DFT results

TM run on Mg3GeTe4 [#121] finished: hole eff. mass (directional harmonic avg.) = 0.643 mₑ
LDA run on ordered Sc2S0.5Se0.5Te2 [#6] finished: hole eff. mass (directional harmonic avg.) = 0.235 mₑ